Computed values

Task: estimate the BEEF-vdW result for Ni substituting for Cr in Cr2GaN (space group P63/mmc) (1 in 16) (remark: doubtful: the cells may be in different spin or electronic states, so their differences needn't come from the stated change).
Answer: DOS within ~0.4 eV of E_F 0.730 states/eV per atom, spin polarization around the Fermi energy 13.46 %, total magnetization of the cell 9.261 μB and largest local magnetic moment (spin contribution) 1.875 μB

Q: What does optB88-vdW give for Ga4La3Pt4 (space group C2/m, monoclinic)?
A: The DOS within ~0.4 eV of E_F is 0.505 states/eV per atom.